Calculated properties

Ru monomer on Cu(100) with a quarter of the first-layer atoms replaced by Ti by transition-state theory on RPBE with PBEsol's prefactor (remark: not checked against measurements; the adatom is metastable, as it's lower once it enters or rearranges the surface; the added element's arrangement is assumed) => rate per path of hopping in the easiest direction (25 °C) 2e-06 s⁻¹, rate per path of hopping in the easiest direction (100 °C) 0.011 s⁻¹, rate per path of hopping in the easiest direction (250 °C) 210 s⁻¹, rate per path of hopping in the easiest direction (400 °C) 49000 s⁻¹
a single Co adatom on one layer of pseudomorphic Au on Ru(0001) by transition-state theory on RPBE with r2SCAN+rVV10's prefactor (remark: not checked against measurements; the added element's arrangement is assumed) => rate per path of hopping in the easiest direction (25 °C) 3.2e+10 s⁻¹, rate per path of hopping in the easiest direction (100 °C) 7.6e+10 s⁻¹